compound  system  functional  remark  activation barrier (from the adsorbed state) [eV]  transition-state energy (relative to the separated reactants) [eV]
methylated amorphous SiO2 with 2.8 Si-CH3/nm² and 1.4 OH/nm² (model of SiOCH)  reaction pyrrole → NC4H4* + H* (by N-H scission, opening one of the surface's Si-O bonds), surface cell area 1.45 nm²  rev-vdW-DF2//r²SCAN+rVV10  r2SCAN+rVV10 missed its lab check on barriers; one patch of a glass that a learned potential made; the slab may have a lower form  2.03  1.39